formula & system & theory & remark & result \\
\hline
gaseous TaClBr3⁻ & triplet, anion of: tribromochlorotantalum & PBE0-D3(BJ)//ωB97X-D3(BJ) & the singlet is spin-contaminated, so the true gap is probably about twice this & S–T gap E$_{singlet}$ − E$_{triplet}$ (without ZPVE) 0.28 eV \\
gaseous MoSF⁺ & triplet, cation of: fluorosulfidomolybdenum & PBE0-D3(BJ)//ωB97X-D3(BJ) & the singlet is spin-contaminated, so the true gap is probably about twice this & S–T gap E$_{singlet}$ − E$_{triplet}$ (without ZPVE) 0.38 eV \\
gaseous Nb(OMe)2⁻ & triplet, anion of: dimethoxoniobium & ωB97M-V//ωB97X-D3(BJ) & the singlet is spin-contaminated, so the true gap is probably about twice this & S–T gap E$_{singlet}$ − E$_{triplet}$ (without ZPVE) 0.38 eV \\
gaseous TiI⁻ & triplet, anion of: titanium monoiodide & B2GP-PLYP-D3(BJ)//ωB97X-D3(BJ) & the singlet is spin-contaminated, so the true gap is probably about twice this & S–T gap E$_{singlet}$ − E$_{triplet}$ (without ZPVE) 0.54 eV \\
gaseous TiCp(NMe2) & name: (cyclopentadienyl)(dimethylamido)titanium & r2SCAN-D4//ωB97X-D3(BJ) & the singlet is spin-contaminated, so the true gap is probably about twice this & S–T gap E$_{singlet}$ − E$_{triplet}$ (without ZPVE) 0.34 eV \\
gaseous In(AsH3)⁻ & triplet, anion of: (arsine)indium & r2SCAN-D4//ωB97X-D3(BJ) & the singlet is spin-contaminated, so the true gap is probably about twice this & S–T gap E$_{singlet}$ − E$_{triplet}$ (without ZPVE) 0.12 eV \\
gaseous Mo(C4H6) & name: (butadiene)molybdenum & PBE0-D3(BJ)//ωB97X-D3(BJ) & the singlet is spin-contaminated, so the true gap is probably about twice this; a ground state's spin is unsure & S–T gap E$_{singlet}$ − E$_{triplet}$ (without ZPVE) 0.32 eV \\
gaseous Ru(CO)(PH3) & name: carbonyl(phosphine)ruthenium & PBE0-D3(BJ)//ωB97X-D3(BJ) & a ground state's spin is unsure & S–T gap E$_{singlet}$ − E$_{triplet}$ (without ZPVE) 0.05 eV \\
gaseous Bi(OH) & name: hydroxobismuth & ωB97M-V//ωB97X-D3(BJ) & the singlet is spin-contaminated, so the true gap is probably about twice this & S–T gap E$_{singlet}$ − E$_{triplet}$ (without ZPVE) 0.23 eV \\
gaseous NiCl⁺ & triplet, cation of: nickel monochloride & r2SCAN-D4//ωB97X-D3(BJ) & the singlet is spin-contaminated, so the true gap is probably about twice this & S–T gap E$_{singlet}$ − E$_{triplet}$ (without ZPVE) 0.62 eV \\
gaseous HfCl(NH3)⁻ & triplet, anion of: amminechlorohafnium & B2GP-PLYP-D3(BJ)//ωB97X-D3(BJ) & the singlet is spin-contaminated, so the true gap is probably about twice this; a ground state's spin is unsure; more diffuse functions might bind the anion more & S–T gap E$_{singlet}$ − E$_{triplet}$ (without ZPVE) 0.03 eV \\
gaseous NiBr(NH2) & name: amidobromonickel & B2GP-PLYP-D3(BJ)//ωB97X-D3(BJ) & the singlet is spin-contaminated, so the true gap is probably about twice this & S–T gap E$_{singlet}$ − E$_{triplet}$ (without ZPVE) 0.62 eV \\
gaseous VO2⁻ & triplet, anion of: vanadium dioxide & PBE0-D3(BJ)//ωB97X-D3(BJ) & the singlet is spin-contaminated, so the true gap is probably about twice this & S–T gap E$_{singlet}$ − E$_{triplet}$ (without ZPVE) 0.31 eV \\
gaseous TiF2 & name: titanium difluoride & r2SCAN-D4//ωB97X-D3(BJ) & the singlet is spin-contaminated, so the true gap is probably about twice this & S–T gap E$_{singlet}$ − E$_{triplet}$ (without ZPVE) 0.42 eV \\
gaseous NbS⁺ & triplet, cation of: niobium monosulfide & ωB97M-V//ωB97X-D3(BJ) & the singlet is spin-contaminated, so the true gap is probably about twice this & S–T gap E$_{singlet}$ − E$_{triplet}$ (without ZPVE) 0.37 eV \\
gaseous WCpH2⁺ & triplet, cation of: (cyclopentadienyl)dihydridotungsten & PBE0-D3(BJ)//ωB97X-D3(BJ) & the singlet is spin-contaminated, so the true gap is probably about twice this & S–T gap E$_{singlet}$ − E$_{triplet}$ (without ZPVE) 0.32 eV \\
gaseous Rh(OMe) & name: methoxorhodium & r2SCAN-D4//ωB97X-D3(BJ) & the singlet is spin-contaminated, so the true gap may differ much & S–T gap E$_{singlet}$ − E$_{triplet}$ (without ZPVE) 0.27 eV \\
gaseous NiF(dmamp) & name: (1-dimethylamino-2-methyl-2-propoxo)fluoronickel & PBE0-D3(BJ)//ωB97X-D3(BJ) & the singlet is spin-contaminated, so the true gap may differ much & S–T gap E$_{singlet}$ − E$_{triplet}$ (without ZPVE) 0.40 eV \\
gaseous Sn(NH2)⁻ & triplet, anion of: amidotin & ωB97M-V//ωB97X-D3(BJ) & the singlet is spin-contaminated, so the true gap is probably about twice this & S–T gap E$_{singlet}$ − E$_{triplet}$ (without ZPVE) 0.14 eV \\
gaseous IrClBr2 & name: dibromochloroiridium & ωB97M-V//ωB97X-D3(BJ) & - & S–T gap E$_{singlet}$ − E$_{triplet}$ (without ZPVE) 0.21 eV; E$_{el}$(quintet) − E$_{el}$(triplet) 0.35 eV \\
gaseous RhI4⁺ & triplet, rearranged, cation of: rhodium tetraiodide & r2SCAN-D4//ωB97X-D3(BJ) & the singlet is spin-contaminated, so the true gap is probably about twice this; a ground state's spin is unsure & S–T gap E$_{singlet}$ − E$_{triplet}$ (without ZPVE) 0.06 eV \\
gaseous Sn(NEtMe)⁻ & triplet, anion of: (ethylmethylamido)tin & ωB97M-V//ωB97X-D3(BJ) & the singlet is spin-contaminated, so the true gap is probably about twice this & S–T gap E$_{singlet}$ − E$_{triplet}$ (without ZPVE) 0.12 eV \\
gaseous RuOBr3⁺ & triplet, cation of: tribromooxoruthenium & ωB97M-V//ωB97X-D3(BJ) & the singlet is spin-contaminated, so the true gap is probably about twice this & S–T gap E$_{singlet}$ − E$_{triplet}$ (without ZPVE) 0.20 eV \\
gaseous TiMeCl & name: chloro(methyl)titanium & B2GP-PLYP-D3(BJ)//ωB97X-D3(BJ) & the singlet is spin-contaminated, so the true gap is probably about twice this & S–T gap E$_{singlet}$ − E$_{triplet}$ (without ZPVE) 0.42 eV \\
gaseous IrCl(OH)⁻ & triplet, anion of: chloro(hydroxo)iridium & B2GP-PLYP-D3(BJ)//ωB97X-D3(BJ) & the singlet is spin-contaminated, so the true gap is probably about twice this & S–T gap E$_{singlet}$ − E$_{triplet}$ (without ZPVE) 0.37 eV \\
gaseous Mo(EtCp)2 & name: bis(ethylcyclopentadienyl)molybdenum & ωB97M-V//ωB97X-D3(BJ) & the singlet is spin-contaminated, so the true gap is probably about twice this & S–T gap E$_{singlet}$ − E$_{triplet}$ (without ZPVE) 0.26 eV \\
gaseous IrBr(CO) & name: bromo(carbonyl)iridium & ωB97M-V//ωB97X-D3(BJ) & the singlet is spin-contaminated, so the true gap is probably about twice this & S–T gap E$_{singlet}$ − E$_{triplet}$ (without ZPVE) 0.24 eV \\
gaseous Ti(NMe2)2 & name: bis(dimethylamido)titanium & ωB97M-V//ωB97X-D3(BJ) & the singlet is spin-contaminated, so the true gap is probably about twice this & S–T gap E$_{singlet}$ − E$_{triplet}$ (without ZPVE) 0.26 eV \\
gaseous WCl2Br3⁻ & triplet, anion of: tribromodichlorotungsten & r2SCAN-D4//ωB97X-D3(BJ) & the singlet is spin-contaminated, so the true gap is probably about twice this & S–T gap E$_{singlet}$ − E$_{triplet}$ (without ZPVE) 0.33 eV \\
gaseous BiO⁻ & triplet, anion of: bismuth monoxide & PBE0-D3(BJ)//ωB97X-D3(BJ) & the singlet is spin-contaminated, so the true gap is probably about twice this & S–T gap E$_{singlet}$ − E$_{triplet}$ (without ZPVE) 0.23 eV \\
gaseous RhCp(PH3) & name: (cyclopentadienyl)(phosphine)rhodium & r2SCAN-D4//ωB97X-D3(BJ) & the singlet is spin-contaminated, so the true gap may differ much; a ground state's spin is unsure & S–T gap E$_{singlet}$ − E$_{triplet}$ (without ZPVE) 0.14 eV \\
gaseous WClBr3 & name: tribromochlorotungsten & B2GP-PLYP-D3(BJ)//ωB97X-D3(BJ) & the singlet is spin-contaminated, so the true gap is probably about twice this & S–T gap E$_{singlet}$ − E$_{triplet}$ (without ZPVE) 0.32 eV \\